trigonal TaTi<sub>2</sub>SiC<sub>4</sub> (P3m1) was studied in r2SCAN+D3(BJ), where its volume per atom equals 12.6 Å³ per atom. The (001) surface plane of tetragonal La<sub>4</sub>Zn<sub>2</sub>O (I4/mmm) (7.3 Å film) was studied in r²SCAN, where its electronic density of states near the Fermi level (within about 0.2 eV) equals 0.891 states/eV per atom. Within HSE06, a (100) slab of TiVAl<sub>2</sub> (about 8 Å thick ({110} on the underlying tetragonal axes)) is found to have a calculated E<sub>gap</sub> of 0.00 eV. The (10-10) surface plane of hexagonal MgCuP (P-62m) (21.7 Å film) was studied in r2SCAN+rVV10, where its γ<sub>surf</sub> equals 1.31 J m⁻². The (110) surface plane of tetragonal Ti<sub>2</sub>FeCoSb<sub>2</sub> (I-42d) (4.1 Å film) was studied in GAM (remark: doubtful), where its magnetic moment per atom equals 0.17 μB per atom. Within r²SCAN, Zr3Ni4Si2Ge2 (Cm) is found to have an electronic density of states near the Fermi level (within about 0.4 eV) of 0.392 states/eV per atom and a ΔE<sub>mix</sub> vs. Immm Zr<sub>3</sub>Ni<sub>4</sub>Ge<sub>4</sub> and Immm Zr<sub>3</sub>Ni<sub>4</sub>Si<sub>4</sub> of 0.103 meV atom⁻¹. Within GGA-PBEsol, the (10-11) surface plane of AlB2-type MgB<sub>2</sub> (6.3 Å film) is found to have a WF of 3.77 eV. Within PBEsol+DMFT, a neutral O interstitial in BaRuPtO6 (P312) (27-atom cell) is found to have a long-time d-shell moment in the paramagnet (maximum over sites) of 1.905 μ_B and a maximum equal-time d-shell moment of 2.359 μ_B. tetragonal Sc<sub>3</sub>Ir<sub>2</sub>Cu (P4/mmm) was studied in r²SCAN, where its volume per atom equals 16.7 Å³ per atom. The (110) surface plane of orthorhombic WNi<sub>2</sub> (Immm) (8.5 Å film) was studied in GGA-PBEsol, where its electronic density of states near the Fermi level (within about 0.2 eV) equals 0.639 states/eV per atom. A neutral Se antisite on the Pt site (next to 3 S and 3 Se) in monoclinic TiPt<sub>2</sub>S<sub>3</sub>Se<sub>3</sub> (Cm) (27-atom cell, from the pure elements) was studied in r2SCAN+D3(BJ), where its ΔE<sub>f</sub> equals 1.99 eV. Within SOGGA, neutral interstitial O in hexagonal Ba<sub>3</sub>Ca<sub>3</sub>As<sub>2</sub>P<sub>4</sub> (P-62m) (36-atom cell, from the pure elements) (remark: doubtful: it includes the strain energy of another functional's geometry) is found to have a ΔE<sub>f</sub> of -3.51 eV.